Formula & Space group & System & Method & Remark & Net spin on the atom (in its Voronoi cell) [electrons] \\
\hline
4H-carborundum & P6$_3$mc & Mg$_{\mathrm{Si}}$–O$_{\mathrm{i}}$ pair, 4H polytype, charge +1, spin 1/2, on the quasi-cubic site of Si, about C1 symmetry, nucleus: Si with 4 C at 1.86 to 1.88 Å, 1.86 Å from the atom with the most spin, the higher in isotropic coupling's size of 2 such & PBEsol on HSE06 geometries & - & 0.006 \\
monoclinic HfO2 & P21/c & Te on O's site, charge +1, spin 1/2, on the O site with 3 Hf at a mean 2.08 Å, about C1 symmetry, nucleus: Hf with 6 O at 2.02 to 2.29 Å and 1 Te at 2.68 Å, 2.68 Å from the atom with the most spin & PBEsol on HSE06 geometries & this charge is never the stable one & 0.098 \\